First-principles data

Compound	Symmetry	Case	Theory	Remark	Spin population summed over all Hf atoms [electrons]	Spin population summed over all O atoms [electrons]	Spin population summed over all Zr atoms [electrons]
o-HfO2	Pca21, No. 29	Zr on the Hf site, q = -1, S = 1/2, approximately C1 symmetry	r²SCAN on HSE06 geometries	the electron may be partly the host's own	0.26	0.31	0.43